Compound  Symmetry  Theory  Result
monoclinic CsPbPuS3  P2_1/m, monoclinic  r2SCAN+rVV10  n-type DOS effective mass 9.5 m0; conduction band effective density of states Nc at 300 K 7.3e+20 cm^-3; gap to the next-higher conduction band in the same spin channel 0.00 eV; energy of the opposite-spin conduction band minimum above the CBM 0.52 eV; hole effective mass 1.4 m0; mdh* 2.2 m0
Fr4HgSb2  R-3m  r2SCAN+rVV10  n-type DOS effective mass 0.23 m0; conduction band effective density of states Nc at 300 K 2.8e+18 cm^-3; CB1–CB2 separation 1.03 eV; hole effective mass 1.1 m0; mdh* 2.2 m0; effective density of states for holes at T = 300 K 8.5e+19 cm^-3
monoclinic MgFe2Cl8  C2/m, monoclinic  r2SCAN+U+rVV10  n-type DOS effective mass 17 m0; conduction band effective density of states Nc at 300 K 1.8e+21 cm^-3; gap to the next-higher conduction band in the same spin channel 0.00 eV; hole effective mass 5.7 m0; mdh* 12 m0; effective density of states for holes at T = 300 K 1e+21 cm^-3
monoclinic Li5Mn2CrO8  C2/m, monoclinic  r2SCAN+U  n-type DOS effective mass 6.2 m0; conduction band effective density of states Nc at 300 K 3.9e+20 cm^-3; gap to the next-higher conduction band in the same spin channel 0.01 eV; hole effective mass 12 m0; mdh* 11 m0; effective density of states for holes at T = 300 K 9.2e+20 cm^-3
monoclinic PaSn2Br8  C2/m, monoclinic  r2SCAN+rVV10  n-type DOS effective mass 7.9 m0; conduction band effective density of states Nc at 300 K 5.6e+20 cm^-3; gap to the next-higher conduction band in the same spin channel 0.01 eV; energy of the opposite-spin conduction band minimum above the CBM 0.16 eV; mdh* 19 m0; effective density of states for holes at T = 300 K 2.2e+21 cm^-3
tetragonal Cs2RbHg2F7  I4/mmm, tetragonal  r2SCAN  n-type DOS effective mass 0.54 m0; conduction band effective density of states Nc at 300 K 9.9e+18 cm^-3; CB1–CB2 separation 1.23 eV; hole effective mass 1.7 m0; mdh* 7.3 m0; effective density of states for holes at T = 300 K 5e+20 cm^-3
CsRb5Bi2  P3m1  r2SCAN+rVV10  n-type DOS effective mass 0.12 m0; conduction band effective density of states Nc at 300 K 1e+18 cm^-3; CB1–CB2 separation 2.01 eV; hole effective mass 2.7 m0; mdh* 6.0 m0; effective density of states for holes at T = 300 K 3.7e+20 cm^-3
triclinic (H3O)Na3(UO2)2(SeO3)4·H2O  P-1, triclinic  r2SCAN+rVV10  n-type DOS effective mass 31 m0; conduction band effective density of states Nc at 300 K 4.4e+21 cm^-3; CB1–CB2 separation 0.00 eV; hole effective mass 8.7 m0; in-plane hole effective mass 7.4 m0; mdh* 7.2 m0
tetragonal GdBiCuO4  I4mm, tetragonal  r2SCAN+rVV10  n-type DOS effective mass 2.3 m0; conduction band effective density of states Nc at 300 K 8.9e+19 cm^-3; gap to the next-higher conduction band in the same spin channel 3.01 eV; hole effective mass 0.54 m0; mdh* 2.7 m0; effective density of states for holes at T = 300 K 1.1e+20 cm^-3
triclinic C11H16N3O8P  P-1, triclinic  r2SCAN+rVV10  n-type DOS effective mass 10 m0; conduction band effective density of states Nc at 300 K 8e+20 cm^-3; CB1–CB2 separation 0.09 eV; hole effective mass 21 m0; mdh* 9.6 m0; effective density of states for holes at T = 300 K 7.4e+20 cm^-3
BaSn5Te6  C2/m  r2SCAN+rVV10  n-type DOS effective mass 0.29 m0; conduction band effective density of states Nc at 300 K 3.9e+18 cm^-3; CB1–CB2 separation 0.20 eV; hole effective mass 0.15 m0; mdh* 0.16 m0; effective density of states for holes at T = 300 K 1.7e+18 cm^-3
C12H24Cl4CuN6O8S2  P-1  r2SCAN+rVV10  n-type DOS effective mass 5.9 m0; conduction band effective density of states Nc at 300 K 3.6e+20 cm^-3; gap to the next-higher conduction band in the same spin channel 1.59 eV; energy of the opposite-spin conduction band minimum above the CBM 1.68 eV; hole effective mass 6.8 m0; mdh* 9.1 m0
monoclinic CsK2AlF6  P2_1/c, monoclinic  r2SCAN  n-type DOS effective mass 0.58 m0; conduction band effective density of states Nc at 300 K 1.1e+19 cm^-3; CB1–CB2 separation 0.86 eV; hole effective mass 33 m0; mdh* 24 m0; effective density of states for holes at T = 300 K 2.9e+21 cm^-3
hexagonal TbInO3  P6_3cm, hexagonal  r2SCAN  n-type DOS effective mass 0.38 m0; conduction band effective density of states Nc at 300 K 6e+18 cm^-3; CB1–CB2 separation 0.90 eV; hole effective mass 2.6 m0; mdh* 8.0 m0; effective density of states for holes at T = 300 K 5.7e+20 cm^-3
orthorhombic CeErTe3  Cmcm, orthorhombic  r2SCAN+rVV10  n-type DOS effective mass 0.62 m0; conduction band effective density of states Nc at 300 K 1.2e+19 cm^-3; gap to the next-higher conduction band in the same spin channel 0.37 eV; hole effective mass 0.49 m0; mdh* 0.52 m0; effective density of states for holes at T = 300 K 9.4e+18 cm^-3
triclinic C8H19N2O2PS2  P-1, triclinic  r2SCAN+rVV10  n-type DOS effective mass 8.4 m0; conduction band effective density of states Nc at 300 K 6.1e+20 cm^-3; CB1–CB2 separation 0.08 eV; mdh* 17 m0; effective density of states for holes at T = 300 K 1.7e+21 cm^-3; ΔE(VB1–VB2) 0.07 eV
tetragonal SmPoCl  P4/nmm, tetragonal  r2SCAN+rVV10  n-type DOS effective mass 0.45 m0; conduction band effective density of states Nc at 300 K 7.5e+18 cm^-3; CB1–CB2 separation 0.88 eV; hole effective mass 0.37 m0; mdh* 0.88 m0; effective density of states for holes at T = 300 K 2.1e+19 cm^-3
monoclinic Rb2AgBiF6  P2_1/c, monoclinic  r2SCAN  n-type DOS effective mass 1.5 m0; conduction band effective density of states Nc at 300 K 4.7e+19 cm^-3; CB1–CB2 separation 0.00 eV; hole effective mass 1.2 m0; mdh* 1.6 m0; effective density of states for holes at T = 300 K 5.3e+19 cm^-3
Tutton salt K2Co(SeO4)2·6H2O  -  r2SCAN+U  n-type DOS effective mass 0.50 m0; conduction band effective density of states Nc at 300 K 8.9e+18 cm^-3; gap to the next-higher conduction band in the same spin channel 0.16 eV; energy of the opposite-spin conduction band minimum above the CBM 0.02 eV; mdh* 20 m0; effective density of states for holes at T = 300 K 2.3e+21 cm^-3
monoclinic Rb2NaBiBr6  P2_1/c, monoclinic  r2SCAN+rVV10  n-type DOS effective mass 0.89 m0; conduction band effective density of states Nc at 300 K 2.1e+19 cm^-3; CB1–CB2 separation 0.03 eV; hole effective mass 7.5 m0; mdh* 7.2 m0; effective density of states for holes at T = 300 K 4.9e+20 cm^-3
trigonal K3Na(SO4)2  P-3m1, trigonal  r2SCAN  n-type DOS effective mass 0.51 m0; conduction band effective density of states Nc at 300 K 9.3e+18 cm^-3; CB1–CB2 separation 2.11 eV; hole effective mass 7.1 m0; mdh* 21 m0; effective density of states for holes at T = 300 K 2.5e+21 cm^-3
monoclinic C8H10N4NiO6  P2_1/c, monoclinic  r2SCAN+rVV10  n-type DOS effective mass 16 m0; conduction band effective density of states Nc at 300 K 1.6e+21 cm^-3; gap to the next-higher conduction band in the same spin channel 0.08 eV; mdh* 21 m0; effective density of states for holes at T = 300 K 2.5e+21 cm^-3; spacing between the uppermost valence band and the next one of like spin 0.24 eV
K5PdAuO2  P4/mmm  r2SCAN+rVV10  n-type DOS effective mass 1.3 m0; conduction band effective density of states Nc at 300 K 3.7e+19 cm^-3; CB1–CB2 separation 0.26 eV; hole effective mass 9.9 m0; mdh* 17 m0; effective density of states for holes at T = 300 K 1.7e+21 cm^-3
monoclinic RbScP2S7  C2, monoclinic  r2SCAN+rVV10  n-type DOS effective mass 1.6 m0; conduction band effective density of states Nc at 300 K 5.2e+19 cm^-3; CB1–CB2 separation 0.39 eV; hole effective mass 2.2 m0; mdh* 2.6 m0; effective density of states for holes at T = 300 K 1.1e+20 cm^-3